crystal & symmetry & theory & result \\
\hline
PaS2I & Pmmn & r²SCAN+rVV10 shifted to the HSE06 gap & static refractive index n(0) 2.77; electronic dielectric constant 7.70; refractive index at 589 nm 3.48; static electronic birefringence 0.190; birefringence at 589 nm 0.584; lowest photon energy with direct absorption coefficient α$_{dir}$ ≥ 1 μm⁻¹ 1.81 eV \\
Mg3Ga9Al2 & Immm & r2SCAN & elastic stiffness C11 106 GPa; elastic stiffness C12 45.9 GPa; elastic stiffness C13 40.1 GPa; elastic stiffness C22 85.2 GPa; elastic stiffness C23 51.3 GPa; elastic stiffness C33 90.5 GPa \\
Hf$_{5}$Ga$_{3}$S & P6$_{3}$/mcm & r2SCAN & abs. cross section per particle volume (small sphere in water, 400–700 nm) 14 μm²/μm³; abs. cross section per particle volume (small sphere in water, 700–1350 nm) 5.0 μm²/μm³ \\
Y$_{3}$Pt$_{3}$Zn & Cmcm & r2SCAN & resistivity–mean free path product along the worst axis 38.5 ×10⁻¹⁶ Ω m² \\
NbFeSn & F-43m & r2SCAN & interband part of Im ε(ω) at a photon energy of 3 eV 19; interband part of Im ε(ω) at a photon energy of 5 eV 12 \\
PtRh$_{2}$S$_{4}$ & Fd-3m & r2SCAN & N(E$_{F}$) 0.53 per eV per atom \\
ScMn$_{2}$BC & Cmcm & r2SCAN & net magnetic moment μ 0.00 μ_B/atom \\
SrCuP$_{2}$ & Cmcm & r2SCAN & abs. cross section per particle volume (small sphere in water, 400–700 nm) 22 μm²/μm³; abs. cross section per particle volume (small sphere in water, 700–1350 nm) 4.8 μm²/μm³ \\
NaLiCeS$_{3}$ & P2$_{1}$/m & HSE06 & calculated band-gap energy 2.09 eV \\
La$_{5}$YS$_{6}$ & C2/m & r2SCAN & number of 5d electrons per lanthanum atom in filled states 2.1; number of 4f electrons per lanthanum atom in filled states 0.2; centroid of the occupied La 4f PDOS (E$_{F}$ = 0) -2.44 eV; number of 4d electrons per yttrium atom in filled states 1.9; number of 3p electrons per sulfur atom in filled states 4.5; centroid of the occupied S 3p PDOS (E$_{F}$ = 0) -4.78 eV \\
C$_{6}$H$_{20}$CuMnO$_{16}$ & P-1 & r²SCAN+U+rVV10 shifted to the HSE06 gap & static refractive index n(0) 1.57; electronic dielectric constant 2.46; refractive index at 589 nm 1.58; static electronic birefringence 0.168; birefringence at 589 nm 0.181; Abbe number (ν$_{d}$) 54 \\
Ti2Nb3Sn2 & C2/m & r2SCAN & R at λ = 450 nm 51 %; R at λ = 550 nm 53 %; R at λ = 633 nm 56 %; R at λ = 650 nm 56 % \\
Pd$_{8}$Si$_{2}$Bi & C2/m & r2SCAN & volume per atom 15.7 Å³/atom \\
PtAu5 & C2/m & r2SCAN & ⟨V$_{Bader}$⟩(Pt) 17.2 Å³; ⟨V$_{Bader}$⟩(Au) 17.1 Å³ \\
CrSbSe$_{3}$ (chromium antimony triselenide) & P2$_{1}$/m & r²SCAN+rVV10 & effective electron mass at 18° to the a* axis 0.41 m_0; b-axis electron effective mass 0.63 m_0; m$_{e}$* (18° from [001]) 0.84 m_0 \\
Li$_{2}$PbGeS$_{4}$ & I-42m & r2SCAN & bulk modulus B$_{0}$ 41 GPa \\